DFT results

When HfPt4Te10 in C2/m (at 3 GPa) is calculated with v2-sregTM, the electronic DOS in a window of about ±0.4 eV centered on the Fermi energy is 0.365 states/eV per atom.

We ran DFT (PBEsol) on YIrAgAl5 in C2/m (-2% uniaxial strain along [010]) and found that its electronic DOS in a window of about ±0.4 eV centered on the Fermi energy is 0.343 states/eV per atom, its strain-induced change in total energy is 2.867 meV atom⁻¹ and its uniaxial stress σ (positive in tension) is -2.732 GPa.

We ran DFT (PBEsol) on Ti3HfSe8 in C2/m, #12 (+1.5% equibiaxial strain in (001), other strain components zero) (remark: doubtful: the average over energy may be far from the value at the Fermi level itself, and can even change the other way) and found that its electronic DOS in a window of about ±0.4 eV centered on the Fermi energy is 0.294 states/eV per atom.

We ran DFT (PBEsol) on In5Ni in I4/mcm, #140 (biaxial ε∥ = +0.75%, (001) plane) and found that its electronic DOS in a window of about ±0.4 eV centered on the Fermi energy is 0.351 states/eV per atom, its strain-induced change in total energy is 0.412 meV atom⁻¹ and its avg. in-plane stress (+ = tension) is 0.363 GPa.

When WMoTa2S8 in Pmm2, #25 is calculated with r2SCAN+D3(BJ), the electronic DOS in a window of about ±0.4 eV centered on the Fermi energy is 0.414 states/eV per atom.

When Ti2NbSi3C6 in P3m1, #156 is calculated with hybrid DFT (HSE06), the electronic DOS in a window of about ±0.4 eV centered on the Fermi energy is 0.195 states/eV per atom.

We ran DFT (r2SCAN) on CuAg2BaF8 in I-4, #82 and found that its electronic DOS in a window of about ±0.4 eV centered on the Fermi energy is 0.250 states/eV per atom, its spin polarisation of the electronic states near the Fermi level is 11.88 % and its maximum atom-resolved spin moment is 0.714 Bohr magnetons.

We ran GFN1-xTB (tight binding) on ZrNbMo2S8 in P-6m2 and found that its electronic DOS in a window of about ±0.4 eV centered on the Fermi energy is 0.324 states/eV per atom.

When Hf3NbRh12 in Im-3m (at 4 GPa) is calculated with DFT (PBEsol), the electronic DOS in a window of about ±0.4 eV centered on the Fermi energy is 0.804 states/eV per atom.

When Ag6NiMn in I4/mmm, #139 (pressure: 12 GPa) is calculated with DFT (PBEsol), the electronic DOS in a window of about ±0.4 eV centered on the Fermi energy is 0.584 states/eV per atom and the maximum atom-resolved spin moment is 3.913 Bohr magnetons.

We ran hybrid DFT (HSE06) on Ga2SbAs in P-6m2, #187 (at the lattice parameters of Al2SbAs) and found that its electronic DOS in a window of about ±0.4 eV centered on the Fermi energy is 0.324 states/eV per atom.

We ran OFR2 on TaNb11 in Cmmm, #65 (pressure: 9 GPa) and found that its electronic DOS in a window of about ±0.4 eV centered on the Fermi energy is 1.367 states/eV per atom.